Calculated properties

Ta<sub>2</sub>GaC MAX phase, Ta-site Cr, 1-in-16 replacement
functional: LDA
remark: doubtful: it includes the strain energy of another functional's geometry
substitution energy E<sub>sub</sub>: 1.18 eV

Ni2Zn3Ge (Fd-3m), Fe substituting for Ni, 1 in 8
functional: HSE06
substitution energy E<sub>sub</sub>: 1.15 eV

SnSi<sub>3</sub>CGe<sub>3</sub> (R3m, no. 160), Sn-site Ga, 1-in-4 replacement
functional: SevenNet-l3i5 (machine-learned potential)
substitution energy E<sub>sub</sub>: -0.19 eV

Sr<sub>2</sub>LaTaO<sub>6</sub> (P2<sub>1</sub>/c, no. 14), La-site Ca, 1-in-4 replacement
functional: PET-OMat-S+D3(BJ) (machine-learned potential)
substitution energy E<sub>sub</sub>: 1.95 eV

CdIn<sub>2</sub>O<sub>4</sub> (I4<sub>1</sub>/amd, no. 141), Cd-site Ta, 1-in-4 replacement
functional: PET-OMAD-S (machine-learned potential)
substitution energy E<sub>sub</sub>: -0.72 eV

BaCuSn (P4/nmm, no. 129), Ba-site Sr, 1-in-8 replacement
functional: r2SCAN
substitution energy E<sub>sub</sub>: -0.03 eV

CdHg<sub>6</sub>Te<sub>7</sub> (Cm, no. 8), Te-site Br (site 6 of 7), 1-in-21 replacement
functional: optB88-vdW
remark: doubtful: it includes the strain energy of another functional's geometry
substitution energy E<sub>sub</sub>: -0.61 eV

YSc<sub>2</sub>InN<sub>4</sub> (Cmmm, no. 65), In-site Cd, 1-in-6 replacement
functional: PET-OMat-S (machine-learned potential)
substitution energy E<sub>sub</sub>: 1.36 eV

V7Pt (Im-3m), Al substituting for Pt, 1 in 4
functional: HSE06
substitution energy E<sub>sub</sub>: 1.44 eV

Ti<sub>5</sub>As<sub>2</sub>S (Pbam, no. 55), S-site O, 1-in-4 replacement
functional: MACE-MPA-0 (machine-learned potential)
substitution energy E<sub>sub</sub>: -1.95 eV

La<sub>12</sub>AgAl<sub>3</sub> (P4/mmm, no. 123), Al-site Cd (site 2 of 2), 1-in-6 replacement
functional: PBEsol
substitution energy E<sub>sub</sub>: 0.28 eV

Pd2Ge (P31m), As substituting for Pd (11-fold site), 1 in 18
functional: MACE-MPA-0 (machine-learned potential)
substitution energy E<sub>sub</sub>: 1.67 eV

Cd<sub>2</sub>GeAs<sub>4</sub> (Pnma, no. 62), Ge-site Sb, 1-in-4 replacement
functional: HSE06
remark: doubtful: it includes the strain energy of another functional's geometry
substitution energy E<sub>sub</sub>: 1.03 eV

double perovskite Sr<sub>2</sub>AlNbO<sub>6</sub>, Nb-site As, 1-in-4 replacement
functional: vdW-DF3-opt1
substitution energy E<sub>sub</sub>: 5.95 eV

stibnite Sb2S3 (Pnma), As substituting for S (3-fold site), 1 in 24
functional: r2SCAN+D4
remark: doubtful: it includes the strain energy of another functional's geometry
substitution energy E<sub>sub</sub>: 1.77 eV

SnSb<sub>3</sub> (Pmm2, no. 25), Sb-site Si (next to 2 Sb and 4 Sn), 1-in-24 replacement
functional: HSE06
remark: doubtful: it includes the strain energy of another functional's geometry
substitution energy E<sub>sub</sub>: 0.87 eV

Co2AgS4 (I41/amd), Bi substituting for Ag, 1 in 4
functional: PBEsol
substitution energy E<sub>sub</sub>: 0.66 eV

Pb<sub>4</sub>Sn<sub>2</sub>STe<sub>5</sub> (P3m1, no. 156), Te-site I (site 3 of 5), 1-in-20 replacement
functional: HSE06
remark: doubtful: it includes the strain energy of another functional's geometry
substitution energy E<sub>sub</sub>: 0.36 eV

A15 Nb3Ge (Pm-3n), Fe substituting for Nb, 1 in 24
functional: PBEsol
substitution energy E<sub>sub</sub>: 0.15 eV

HfZr<sub>2</sub>S<sub>4</sub>Se<sub>2</sub> (P3m1, no. 156), Hf-site vanadium, 1-in-4 replacement
functional: HSE06+D3(BJ)
remark: doubtful: it includes the strain energy of another functional's geometry
substitution energy E<sub>sub</sub>: 2.74 eV

alpha-PbO2-type MgF<sub>2</sub>, Mg-site Bi, 1-in-8 replacement
functional: AM05
remark: doubtful: it includes the strain energy of another functional's geometry
substitution energy E<sub>sub</sub>: 6.82 eV

Au<sub>7</sub>Ag<sub>3</sub>Sn<sub>2</sub> (P2/m, no. 10), Sn-site Bi, 1-in-4 replacement
functional: OFR2
remark: doubtful: it includes the strain energy of another functional's geometry
substitution energy E<sub>sub</sub>: 0.43 eV

rocksalt ScSe (Fm-3m, no. 225), Se-site Cl, 1-in-16 replacement
functional: PBEsol
substitution energy E<sub>sub</sub>: 0.94 eV

Pd<sub>12</sub>Zn<sub>3</sub>Bi (P4/mmm, no. 123), Zn-site Cu (site 2 of 2), 1-in-6 replacement
functional: N12
remark: doubtful: it includes the strain energy of another functional's geometry
substitution energy E<sub>sub</sub>: 1.07 eV